rhombohedral thallium arsenic selenide in R3m, #160, +2.25% uniaxial strain along [1-100] by GW (G0W0 from PBEsol) → theoretical E<sub>g</sub> (direct) 0.926 eV [observed: unstrained Tl3AsSe3 (R3m): band gap = 1.3 eV]